Computed values

Task: estimate the r2SCAN+rVV10 result for the reaction Si(OH)(OtBu)3 → C12H27O4Si* + H* (by O-H scission; Si(OH)(OtBu)3 = tris(tert-butoxy)(hydroxy)silane) at a full inhibitor layer of aniline (bound by aniline → C6H6N* + ½ H2; 1.9 per nm²), less one molecule per cell, on bare Ru(0001) (1.57 nm² cell) (remark: an unconfirmed saddle).
Answer: interatomic distance between the reacting oxygen and hydrogen atoms at the transition state 1.22 Å, interatomic distance between the reacting hydrogen and ruthenium atoms at the transition state 2.75 Å and interatomic distance between the reacting oxygen and ruthenium atoms at the transition state 3.72 Å